Calculations on YSc2InN4 (I-4m2, no. 119) with HSE06 yield a theoretical band gap of 1.8 eV.